We ran DFT (PBE) on Mo₂WTaGe₄Si₄ in Imm2 (at 10 GPa) and found that its cell length a is 4.584 Å, its unit-cell edge length b is 9.168 Å, its lattice constant c is 8.031 Å, its ρ_calc is 9.442 g cm⁻³, its average nearest-neighbour interatomic distance is 2.629 Å and its d_min(Ge–first shell) is 2.630 Å.